LaScGe2O7 (C2, No. 5) was studied in r2SCAN shifted to the HSE06 gap, where its refractive index at long wavelengths equals 1.83, its electronic permittivity equals 3.35, its refractive index at 589 nm equals 1.86, its birefringence at long wavelengths equals 0.061, its birefringence at 589 nm equals 0.064 and its Abbe number equals 46.
Within r2SCAN+U, Sr3Cr2ZrO9 (C2) is found to have a bulk modulus of 175 GPa.